Within BEEF-vdW, Ba₂TeCl₂ (P-3m1, no. 164) (compare: mixture) is found to have a BEEF-vdW formation energy of -2.412 eV per atom, a Bayesian error estimate for the energy of formation (BEEF-vdW) of 0.159 eV per atom, a spread in the energy relative to the mixture of competing phases of 2 meV per atom and a share of ensemble functionals that energetically favor it over the mixture of competing phases of 0.00 %.
Within BEEF-vdW, Ag₂BeSiS₄ (I-4, no. 82) (compare: mixture) is found to have a BEEF-vdW formation energy of -0.557 eV per atom, a Bayesian error estimate for the energy of formation (BEEF-vdW) of 0.099 eV per atom, a spread in the energy relative to the mixture of competing phases of 26 meV per atom and a share of ensemble functionals that energetically favor it over the mixture of competing phases of 30 %.
Within BEEF-vdW, NaAlTiO₄ (Pmc2₁, no. 26) (compare: mixture) is found to have a BEEF-vdW formation energy of -2.773 eV per atom, a Bayesian error estimate for the energy of formation (BEEF-vdW) of 0.306 eV per atom, a spread in the energy relative to the mixture of competing phases of 12 meV per atom and a share of ensemble functionals that energetically favor it over the mixture of competing phases of 0.00 %.